| formula | space group | case | method | remark | result |
|---|---|---|---|---|---|
| IGZO | #10 | nearest-neighbor Mg(Zn)–Si(Ga) pair, Ga and Zn ordered in rows, charge +1, atom: Mg with 5 O at 1.96 to 2.19 Å, part of the defect | HSE06 ΔSCF on r2SCAN geometries | such values missed their lab check, which had only other elements; the frozen core may make Mg's shifts 10 to 20% too large | Mg 2p binding energy minus that of magnesium substituting for zinc in charge state 0 0.54 eV |
| periclase (magnesium oxide) | - | point defect B(Mg), charge +1, atom: Mg with 6 O at 2.00 to 2.17 Å and 1 B at 2.44 Å, 2.4 Å from the defect | HSE06 ΔSCF on r2SCAN geometries | such values missed their lab check, which had only other elements; the frozen core may make Mg's shifts 10 to 20% too large | Mg 2p XPS chemical shift relative to the defect-free host 0.78 eV |
| α-quartz SiO2 | P3221 | Mg on Si's site next to Mg on Si's site, charge -2, atom: Mg with 4 O at 1.85 to 2.03 Å, part of the defect | PBEsol ΔSCF on r2SCAN geometries | such values missed their lab check, which had only other elements; the frozen core may make Mg's shifts 10 to 20% too large | Mg 2p binding energy minus that of magnesium substituting for silicon in charge state -2 1.23 eV |
| anatase TiO2 | I41/amd | Mg on Ti's site next to a vacancy of O, charge 0, atom: Mg with 5 O at 1.96 to 2.01 Å, part of the defect | PBEsol ΔSCF on r2SCAN geometries | such values missed their lab check, which had only other elements; the frozen core may make Mg's shifts 10 to 20% too large | Mg 2p binding energy minus that of magnesium substituting for titanium in charge state -2 0.43 eV |
| wurtzite gallium nitride | #186 | nearest-neighbor F(N)–Mg(Ga) pair, charge +1, atom: Mg with 3 N at 1.99 to 2.01 Å and 1 F at 2.05 Å, part of the defect | HSE06 ΔSCF on r2SCAN geometries | such values missed their lab check, which had only other elements; the frozen core may make Mg's shifts 10 to 20% too large | Mg 2p binding energy minus that of magnesium substituting for gallium in charge state -1 1.65 eV |
| baddeleyite-type hafnium oxide | - | nearest-neighbor Mg(Hf)–V(O) pair, charge -2, on the O site with 4 Hf at 2.14 to 2.25 Å, atom: Mg with 6 O at 2.02 to 2.44 Å, part of the defect | HSE06 ΔSCF on r2SCAN geometries | such values missed their lab check, which had only other elements; the frozen core may make Mg's shifts 10 to 20% too large | Mg 2p binding energy minus that of magnesium substituting for hafnium in charge state -2 -0.21 eV |
| m-zirconia | - | point defect Mg(Zr), charge 0, atom: Mg with 7 O at 2.04 to 2.36 Å, part of the defect | r2SCAN ΔSCF | such values missed their lab check, which had only other elements; the frozen core may make Mg's shifts 10 to 20% too large | Mg 2p binding energy minus that of magnesium substituting for zirconium in charge state -2 0.46 eV; Mg 2p BE shift due to initial-state effects, relative to the Mg-on-Zr defect at q = -2 0.46 eV; final-state component of the Mg 2p CLS (vs. Mg_Zr with q = -2) 0.00 eV |
| beta-silicon nitride | - | nearest-neighbor Mg(Si)–V(N) pair, charge +1, on the N site with 3 Si at 1.73 Å, atom: Mg with 3 N at 1.90 to 1.91 Å, part of the defect | HSE06 ΔSCF on r2SCAN geometries | such values missed their lab check, which had only other elements; the frozen core may make Mg's shifts 10 to 20% too large | Mg 2p binding energy minus that of magnesium substituting for silicon in charge state -2 2.80 eV |